DFT results

YCuS2 (#19) | r2SCAN | computed band gap: 1.34 eV